Simulation summary

HfO2 (amorphous, 6.7 surface OH per nm²), surface Hf atom (bonded to 6 O, and to Cl of the adsorbate; 1.4 Å below the adsorbate-free surface's top heavy atom) beside intact adsorbed TaCl5, areal coverage of 0.84 per square nanometer by HSE06 ΔSCF on r2SCAN+rVV10 geometries (remark: its lab check passed, but had no case like this; one small patch, and a learned potential made the glass; a bond of the surface opens; less sure for a transition metal in a compound) => ΔE_B(Hf 4f7/2) relative to the substrate line 0.81 eV
α-cristobalite SiO2(101) with 4.9 single silanols per nm², Hf atom (in Cl3H3HfO4Ta; bonded to 2 O and 3 Cl, and to O of the surface) of the adsorbed product of the step Ta-O-H* + HfCl4 → Ta-O-HfCl3* + HCl (earlier: TaCl5 binds at O-H and loses Cl as HCl, then H2O replaces the grafted group's Cl with OH, releasing HCl (four times)), coverage 0.61 per nm² by r2SCAN ΔSCF on r2SCAN+rVV10 geometries (remark: not checked against measurements; the product may have lower forms; less sure for a transition metal in a compound) => XPS chemical shift of Hf 4f7/2 vs. Hf bonded to 4 Cl in HfCl4(g) -1.38 eV, initial-state contribution to the Hf 4f7/2 core-level shift relative to Hf bonded to 4 Cl in gas-phase HfCl4 -0.68 eV, final-state term of ΔBE(Hf 4f7/2) vs. gas-phase HfCl4 (reference Hf bonded to 4 Cl) -0.70 eV
silicon (100) surface (2×1) whose dimers each carry one hydrogen atom and one OH group, with all the groups on the same side of the row, Hf atom (bonded to 4 Br, and to O of the surface) of intact adsorbed HfBr4, areal coverage of 0.85 per square nanometer by PBEsol ΔSCF on r2SCAN+rVV10 geometries (remark: not checked against measurements; less sure, as electrons probably drifted into a level that the hole pulls down; less sure for a transition metal in a compound) => XPS chemical shift of Hf 4f7/2 vs. Hf bonded to 4 Br in HfBr4(g) -2.07 eV
adsorbate-free W (110) facet, Hf atom (in C10H10Hf; bonded to 8 C, and to 4 W of the surface) of reacted HfCp2Me2 (split into C10H10Hf (on W) and 2 × CH3 (on W)), areal coverage of 0.88 per square nanometer by r2SCAN ΔSCF on r2SCAN+rVV10 geometries (remark: not checked against measurements; other products may be lower; less sure for a transition metal in a compound) => core-level Hf 4f7/2 binding-energy shift (relative to Hf bonded to 12 C in gaseous HfCp2Me2, after adding the adsorbate-free surface's work function) -1.25 eV, initial-state part of the Hf 4f7/2 shift (relative to Hf bonded to 12 C in gaseous HfCp2Me2, after adding the adsorbate-free surface's work function) 1.59 eV, final-state (screening) part of the Hf 4f7/2 shift (relative to Hf bonded to 12 C in gaseous HfCp2Me2, after adding the adsorbate-free surface's work function) -2.84 eV